Simulation summary

According to r²SCAN, K migration by the vacancy mechanism in Nb2N (space group P-31m) (on Nb's site, paired with a vacancy of Nb) has a Bader charge of K (in the lowest state) of 0.61 e, a magnetic moment of K (in the lowest state) of 0 μB, a relaxation volume (in the lowest state) of -0.2 Å³, a shortest K-N distance (in the lowest state) of 2.67 Å and a shortest K-Nb distance (in the lowest state) of 2.77 Å. At the r²SCAN level, K on a lattice site (KAg) in Ag (space group Fm-3m, #225) shows a Bader charge of K of 0.66 e, a magnetic moment of K of 0 μB, a relaxation volume of 15.1 Å³ and a shortest K-Ag distance of 3.02 Å. According to r²SCAN, K on Mo's site in Mo (space group Im-3m) has a Bader charge of K of 0.39 e, a magnetic moment of K of 0 μB, a relaxation volume of 6.3 Å³ and a shortest K-Mo distance of 2.81 Å. At the r²SCAN level, K migration by the vacancy mechanism in RuTi (space group Pm-3m) (on Ru's site, paired with a vacancy of Ru) shows a Bader charge of K (in the lowest state) of 0.38 e, a magnetic moment of K (in the lowest state) of 0 μB, a relaxation volume (in the lowest state) of 7.3 Å³ and a shortest K-Ti distance (in the lowest state) of 2.45 Å. At the r²SCAN level, substitutional K on the Ru site in amorphous Ru50Zr50 (averaged over the different sites) (remark: a learned potential made the glass) shows a Bader charge of K of 0.47 e, a Bader volume of K of 15.1 Å³, a magnetic moment of K of 0 μB and a distance from K to its nearest atom of 2.80 Å. According to r²SCAN, K_i in amorphous NbN (relaxation started from the biggest holes in the network, averaged over sites) (remark: a learned potential made the glass) has a Bader charge of K (at the easiest hop's saddle) of 0.63 e, a Bader volume of K (at the easiest hop's saddle) of 13.7 Å³, a magnetic moment of K (at the easiest hop's saddle) of 0 μB and a distance from K to its nearest atom (at the easiest hop's saddle) of 2.35 Å. According to r²SCAN, a K-on-Ta substitution (KTa) in Ta4N5 (space group I4/m, #87) has a Bader charge of K of 0.63 e, a magnetic moment of K of 0 μB, a relaxation volume of 9.8 Å³, a shortest K-N distance of 2.32 Å and a shortest K-Ta distance of 2.97 Å.